DFT results

With PBEsol on HSE06 geometries, we obtain for a C vacancy (charge +2; 0.8 Å into the 4H-SiC from the interface; nearest its centre are O at 0.3 Å, Si at 1.7 Å and Si at 1.9 Å) in a stack of 4H-SiC(11-20)/SiO2 interface structure (remark: atoms' shifts narrowly missed their lab check; one small model of the interface; atoms move off their sites) a defect-induced initial-state C 1s core-level shift for one atom 3.2 Å from the defect center of 0.97 eV, a defect-induced initial-state Si 2p core-level shift for one atom 3.2 Å from the defect center of 0.97 eV and a defect-induced initial-state Si 2p core-level shift for one atom 3.3 Å from the defect center of 1.28 eV.